PBEsol predicts that YC (F4̄3m, cubic) has a formation energy from the elements of 0.49 eV per atom. PET-OMat-S (machine-learned potential) gives MgSnS3 (R-3) (remark: doubtful: it includes the strain energy of another functional's geometry) a formation energy from the elements of -0.74 eV per atom. rev-vdW-DF2 gives ZnCdSbN₃ (Cm, monoclinic) (remark: doubtful: it includes the strain energy of another functional's geometry) a formation energy from the elements of 0.26 eV per atom. PBEsol gives Mg₅HgSSe₅ (R3, rhombohedral) a formation energy from the elements of -1.07 eV per atom. PBEsol gives NaCaClBr₂ (Cmcm, orthorhombic) a formation energy from the elements of -2.06 eV per atom. HSE06 predicts that IrPtNi₃Al₅ (P4mm, tetragonal) (remark: doubtful: it includes the strain energy of another functional's geometry) has a formation energy from the elements of -0.90 eV per atom. PET-OMat-S (machine-learned potential) gives CoIrSi₄ (P4/mmm, tetragonal) a formation energy from the elements of -0.46 eV per atom. HSE06 gives SrCu4Sb4 (I4/m) a formation energy from the elements of -0.11 eV per atom. PET-OMat-S (machine-learned potential) gives TiVCr₂N₄ (Pmm2, orthorhombic) a formation energy from the elements of -0.93 eV per atom. r2SCAN gives Pd2GaPb3 (Fmm2) a formation energy from the elements of -0.21 eV per atom. r2SCAN predicts that TiMo₂Al₂ (P4/mbm, tetragonal) has a formation energy from the elements of -0.28 eV per atom. LDA gives CeNi₂P₂ (I4/mmm, tetragonal) (remark: doubtful: it includes the strain energy of another functional's geometry) a formation energy from the elements of -1.09 eV per atom. PBEsol predicts that Fr₂KI₃ (P3̄m1, trigonal) (P3̄m1 ordered phase, 17% dissimilar pairs) has a formation energy from the elements of -1.61 eV per atom. RPA@r²SCAN predicts that Hf₂NbS₅Te (Cm, monoclinic) has a formation energy from the elements of -1.44 eV per atom. PBEsol gives Mg₂Cd₂S₃Se (P4/mmm, tetragonal) a formation energy from the elements of -0.94 eV per atom. PBEsol gives KHBr₂ (I4/mcm, tetragonal) a formation energy from the elements of -1.15 eV per atom.